compound, system, functional, remark, result
B out-diffusion at the Rh(100) surface, "1.7 B atoms/nm², from its most stable site up to 2.15 Å deep to that on the surface", rev-vdW-DF2, not checked against measurements, overall barrier (without zero-point energy) 0.23 eV; zero-point correction to the barrier -0.05 eV; rate prefactor (300 °C) 1.7e+13 s⁻¹
"hydroxylated α-Al2O3(0001), with 15.3 bridging OH per nm²", "reaction O-H* + Ta(OEt)5 → O-Ta(OEt)4* + EtOH (first ligand exchange), 1.37 nm² cell", r²SCAN+rVV10, "this method missed its lab check on barriers; the path ends above the lowest product, and the step's own rise may be far lower", "overall barrier (largest rise from any state to a later one, desorption included) 1.64 eV"
otherwise H-terminated Si(001)-(2×1), "reaction GeCl3* + H* → GeCl2* + HCl(g) (elimination from an adsorbed fragment; the group's Cl leaves with the other site's H) at neighbouring atoms of two dimers in one row (Ge-GeCl3 and Ge-H), 2.36 nm² cell", r²SCAN+rVV10, "not checked against measurements; the path ends above the lowest product, and the step's own rise may be far lower; the path's product lies well above the lowest", "overall barrier (largest rise from any state to a later one, desorption included) 2.35 eV"
hydroxylated rutile-SnO2(110) carrying 4.7 terminal OH nm⁻² and 4.7 bridging OH nm⁻², "reaction O-H* + Hf(NMe2)4 → O-Hf(NMe2)3* + HNMe2 (first ligand exchange), 1.29 nm² cell", RPBE//r²SCAN+rVV10, "r2SCAN+rVV10 missed its lab check on barriers; charge probably enters the slab's conduction band, so it's sensitive to the k-mesh and method; no saddle was found; sensitive to the slab's thickness", "overall barrier (largest rise from any state to a later one, desorption included) 0.04 eV"
(110) ZnF2 surface, "ligand transfer F* + SiCl3(CH3) → Cl* + SiFCl2(CH3), which hands Cl to a top Zn atom (originally bonded to 5 F), 1.65 nm² cell", r²SCAN+rVV10, this method missed its lab check on barriers; a more strongly bound state lies off this path, "overall barrier (largest rise from any state to a later one, desorption included) 0.80 eV"
α-AlF3(01-12) at its fivefold site, "ligand transfer F* + SiCl(CH3)3 → Cl* + SiF(CH3)3, which hands Cl to a top Al atom (originally bonded to 5 F), 1.92 nm² cell", r²SCAN+rVV10, this method missed its lab check on barriers; a more strongly bound state lies off this path; the ligand ends on another atom, "overall barrier (largest rise from any state to a later one, desorption included) 1.16 eV"
N out-diffusion at the stepped Ru(10-15) surface, "the most weakly bound atom of an adsorbed layer of 4.9 N atoms/nm² (5 per cell), with the others left on the surface, from its most stable site up to 2.15 Å deep to that on the surface", BEEF-vdW on rescaled rev-vdW-DF2 geometries, not checked against measurements; a lower route may have been missed, overall barrier (without zero-point energy) 0.40 eV
inward transport of oxygen atoms at the (110)-oriented tungsten surface, "the most weakly bound atom of an adsorbed layer of 5.3 O atoms/nm² (3 per cell), with the others left on the surface, from its most stable site on the surface to that up to 2.15 Å deep", rev-vdW-DF2, not checked against measurements; the saddle leads to a state with another adatom moved, overall barrier (without zero-point energy) 4.11 eV; zero-point correction to the barrier -0.01 eV; rate prefactor (300 °C) 5.7e+12 s⁻¹
inward transport of oxygen atoms at the (0001)-oriented titanium surface, "1.9 O atoms/nm², from its most stable site on the surface to that up to 2.15 Å deep", r²SCAN+rVV10 on rescaled rev-vdW-DF2 geometries, "the same calculation in rev-vdW-DF2 missed its lab check; magnetic, but relaxed without spin", overall barrier (without zero-point energy) 1.73 eV
inward diffusion of F at the Al-terminated NiAl(100) surface, "the most weakly bound atom of an adsorbed layer of 10.6 F atoms/nm² (7 per cell), with the others left on the surface, from its most stable site on the surface to that up to 2.15 Å deep", RPBE on rescaled rev-vdW-DF2 geometries, "not checked against measurements; metastable, as a structure with a displaced host atom lies lower; a lower minimum on the outer side makes the barrier from there higher; the saddle leads to a state with a displaced host atom", overall barrier (without zero-point energy) 2.09 eV
"hydroxylated monoclinic HfO2 (-111) with terminal OH, bridging OH and H2O densities of 2.3, 2.3 and 2.3 nm⁻² respectively", "reaction O-H* + Hf(NEtMe)4 → O-Hf(NEtMe)3* + HNEtMe (first ligand exchange), 1.31 nm² cell", r²SCAN+rVV10, "this method missed its lab check on barriers; other bonds change too; the path ends above the lowest product, and the step's own rise may be far lower", "overall barrier (largest rise from any state to a later one, desorption included) 0.90 eV"
"hydroxylated β-Ga2O3(010), with 5.8 terminal OH and 5.8 bridging OH per nm²", "reaction O-H* + Hf(NEtMe)4 → O-Hf(NEtMe)3* + HNEtMe (first ligand exchange), 1.37 nm² cell", HSE06-D3(BJ)//r²SCAN+rVV10, "r2SCAN+rVV10 missed its lab check on barriers; a barrierless path may exist; a lower path may exist; the path ends above the lowest product, and the step's own rise may be far lower", "overall barrier (largest rise from any state to a later one, desorption included) 0.71 eV"